Simulation summary

We ran r2SCAN+rVV10 on hexagonal LuHI2 (P63/mmc) and found that its calculated layer band gap is 3.78 eV, its calculated layer least direct gap is 3.87 eV and its calculated layer band gap with spin-orbit coupling is 3.55 eV.

We ran r2SCAN on the (0001) surface of trigonal Mg2Rh3Te (P-3m1) (outermost layer a half layer of Te, subsurface Rh) and found that its outer atoms move out from slab middle (Te) is -0.07 Å.